First-principles data

(11-20)-oriented rhombohedral In2Al3P2As3 surface (R3m, No. 160), 6.1 Å thin film by LDA => average nearest-neighbor distance ⟨dNN⟩ 2.424 Å, film thickness measured between the outermost atomic centers 4.846 Å, minimum distance between any two atoms 2.308 Å
ScSb (scandium antimonide), (001)-oriented film, thickness of about 12 Å, with substitution of the outermost Sc by Lu by PBE => average nearest-neighbor distance ⟨dNN⟩ 2.951 Å, vertical distance between the top and bottom atoms 9.360 Å, nearest-neighbour distance from a substitution site to the rest of the slab 2.947 Å
Ti, (11-20) film, about 7 Å thick, with Al for the outermost Ti by PBEsol => average nearest-neighbor distance ⟨dNN⟩ 2.762 Å, vertical distance between the top and bottom atoms 5.760 Å, nearest-neighbour distance from a substitution site to the rest of the slab 2.741 Å
(100)-oriented tetragonal ZrTiCoSi2 surface (I-4m2, No. 119), 7.5 Å thin film by PBEsol => average nearest-neighbor distance ⟨dNN⟩ 2.442 Å, film thickness measured between the outermost atomic centers 6.281 Å, minimum distance between any two atoms 2.308 Å
Ta3Ti (Cmmm), (010) surface, 4.7 Å film by PBE => average nearest-neighbor distance ⟨dNN⟩ 2.680 Å, film thickness measured between the outermost atomic centers 2.155 Å, minimum distance between any two atoms 2.646 Å
(110)-oriented thortveitite-type indium disilicate surface, 5.2 Å thin film by PBE => average nearest-neighbor distance ⟨dNN⟩ 1.736 Å, film thickness measured between the outermost atomic centers 4.236 Å, minimum distance between any two atoms 1.645 Å
(110)-oriented tetragonal ordered Hf0.5Zr0.5Zn surface (P4mm, No. 99), 8.7 Å thin film by PBE => average nearest-neighbor distance ⟨dNN⟩ 2.783 Å, film thickness measured between the outermost atomic centers 6.485 Å, minimum distance between any two atoms 2.633 Å
(100)-oriented tetragonal Ga3SbS4 surface (I4/mmm, No. 139), 10.8 Å thin film by PBEsol => average nearest-neighbor distance ⟨dNN⟩ 2.541 Å, film thickness measured between the outermost atomic centers 8.066 Å, minimum distance between any two atoms 2.512 Å
tetragonal CuSnO2 (P4mm, No. 99), freestanding sheet, number of layers: 2 by PBE+D3(BJ) => average nearest-neighbor distance ⟨dNN⟩ 2.025 Å, vertical distance between the top and bottom atoms 5.924 Å, average layer spacing d_avg 4.374 Å
(110)-oriented half-Heusler yttrium platinum bismuthide surface, 7.2 Å thin film by r2SCAN => average nearest-neighbor distance ⟨dNN⟩ 2.826 Å, film thickness measured between the outermost atomic centers 5.173 Å, minimum distance between any two atoms 2.722 Å
wurtzite InSb (P63mc), (10-10) surface, 12.0 Å film by PBEsol => average nearest-neighbor distance ⟨dNN⟩ 2.798 Å, film thickness measured between the outermost atomic centers 9.939 Å, minimum distance between any two atoms 2.751 Å
C54 TiSi2 (Fddd), (010) surface, 8.3 Å film by PBE => average nearest-neighbor distance ⟨dNN⟩ 2.515 Å, film thickness measured between the outermost atomic centers 7.161 Å, minimum distance between any two atoms 2.501 Å
(10-11)-oriented rhombohedral Sn4As3 surface (R-3m, No. 166), 10.6 Å thin film by PBEsol => average nearest-neighbor distance ⟨dNN⟩ 2.741 Å, film thickness measured between the outermost atomic centers 9.839 Å, minimum distance between any two atoms 2.690 Å
(11-20)-oriented trigonal LuY2Ni3Sb3 surface (P3m1, No. 156), 9.0 Å thin film by PBE => average nearest-neighbor distance ⟨dNN⟩ 2.628 Å, film thickness measured between the outermost atomic centers 6.967 Å, minimum distance between any two atoms 2.544 Å
(100)-oriented marcasite-type ruthenium diphosphide surface, 5.1 Å thin film by PBEsol => average nearest-neighbor distance ⟨dNN⟩ 2.231 Å, film thickness measured between the outermost atomic centers 4.019 Å, minimum distance between any two atoms 2.220 Å
(10-10)-oriented trigonal HfTa2C3 surface (P-3m1, No. 164), 5.5 Å thin film by PBEsol => average nearest-neighbor distance ⟨dNN⟩ 2.037 Å, film thickness measured between the outermost atomic centers 4.310 Å, minimum distance between any two atoms 1.983 Å
AuZr2 (I4/mmm), (001) surface, 17.1 Å film by LDA => average nearest-neighbor distance ⟨dNN⟩ 2.916 Å, film thickness measured between the outermost atomic centers 14.91 Å, minimum distance between any two atoms 2.907 Å
(11-20)-oriented α-lithium gallate surface, 7.3 Å thin film by PBEsol => average nearest-neighbor distance ⟨dNN⟩ 1.931 Å, film thickness measured between the outermost atomic centers 5.818 Å, minimum distance between any two atoms 1.831 Å
(001)-oriented orthorhombic LaTiGe2 surface (Cmcm, No. 63), 8.3 Å thin film by PBEsol => average nearest-neighbor distance ⟨dNN⟩ 2.692 Å, film thickness measured between the outermost atomic centers 6.564 Å, minimum distance between any two atoms 2.491 Å
(100)-oriented orthorhombic HfNiSi2 surface (Pmn21, No. 31), 7.7 Å thin film by PBEsol => average nearest-neighbor distance ⟨dNN⟩ 2.405 Å, film thickness measured between the outermost atomic centers 6.034 Å, minimum distance between any two atoms 2.278 Å
(100)-oriented γ-Nb4N3 surface, 4.4 Å thin film by PBEsol => average nearest-neighbor distance ⟨dNN⟩ 2.135 Å, film thickness measured between the outermost atomic centers 2.579 Å, minimum distance between any two atoms 2.115 Å
(11-20)-oriented trigonal In3PAsSb surface (P3m1, No. 156), 6.5 Å thin film by PBEsol => average nearest-neighbor distance ⟨dNN⟩ 2.618 Å, film thickness measured between the outermost atomic centers 5.259 Å, minimum distance between any two atoms 2.517 Å
(010)-oriented orthorhombic ordered CoP0.5As0.5 surface (Pmn21, No. 31), 5.2 Å thin film by PBEsol => average nearest-neighbor distance ⟨dNN⟩ 2.246 Å, film thickness measured between the outermost atomic centers 4.610 Å, minimum distance between any two atoms 2.193 Å
(001)-oriented rutile-type calcium bromide surface (P42/mnm, No. 136), 4.4 Å thin film by r2SCAN => average nearest-neighbor distance ⟨dNN⟩ 2.788 Å, film thickness measured between the outermost atomic centers 2.811 Å, minimum distance between any two atoms 2.788 Å
monoclinic HfTiSSe3 (Pm, No. 6), freestanding sheet, number of layers: 2 by PBE+D3(BJ) => average nearest-neighbor distance ⟨dNN⟩ 2.528 Å, vertical distance between the top and bottom atoms 9.211 Å, average layer spacing d_avg 5.955 Å
orthorhombic SnO (tin monoxide) (Pmn21, No. 31), freestanding sheet, number of layers: 3 by PBE+D3(BJ) => average nearest-neighbor distance ⟨dNN⟩ 2.153 Å, vertical distance between the top and bottom atoms 14.21 Å, average layer spacing d_avg 5.760 Å
(001)-oriented orthorhombic SnBi surface (Cmce, No. 64), 13.0 Å thin film by PBEsol => average nearest-neighbor distance ⟨dNN⟩ 3.098 Å, film thickness measured between the outermost atomic centers 11.13 Å, minimum distance between any two atoms 3.020 Å
(110)-oriented cubic NaLiSe surface (F-43m, No. 216), 13.8 Å thin film by PBE (remark: doubtful: the cells may differ in a second way, such as a distortion that only some of them made, so their differences needn't come from the stated change) => average nearest-neighbor distance ⟨dNN⟩ 2.649 Å, film thickness measured between the outermost atomic centers 12.86 Å, minimum distance between any two atoms 2.537 Å
La2SO6 (C2/c), (001) surface, 16.1 Å film by PBE => average nearest-neighbor distance ⟨dNN⟩ 1.868 Å, film thickness measured between the outermost atomic centers 14.64 Å, minimum distance between any two atoms 1.478 Å
TaN (P-62m), (10-10) surface, 7.5 Å film by PBEsol => average nearest-neighbor distance ⟨dNN⟩ 2.078 Å, film thickness measured between the outermost atomic centers 5.590 Å, minimum distance between any two atoms 2.045 Å
(10-10)-oriented rhombohedral PdNi surface (R-3m, No. 166), 6.1 Å thin film by PBEsol => average nearest-neighbor distance ⟨dNN⟩ 2.461 Å, film thickness measured between the outermost atomic centers 4.944 Å, minimum distance between any two atoms 2.364 Å
cubic LaB6 (lanthanum hexaboride) (Pm-3m, No. 221), (111) surface plane, 11.9 Å thin film by PBEsol => average nearest-neighbor distance ⟨dNN⟩ 1.832 Å, film thickness measured between the outermost atomic centers 10.25 Å, minimum distance between any two atoms 1.615 Å